Computed values

tetragonal Ni2Pt3Co (P4/mmm) by MACE-MPA-0 (machine-learned potential) => mean atomic volume 13 A^3/atom
tetragonal Ti2Ca4SiGeO12 (I4/mmm) by PBEsol => mean atomic volume 11 A^3/atom
monoclinic In2SiGeO7 (Cm) by SevenNet-l3i5+D3(BJ) (machine-learned potential) => mean atomic volume 13 A^3/atom
orthorhombic Hf2SrBaO6 (Imm2) by PW91 => mean atomic volume 14 A^3/atom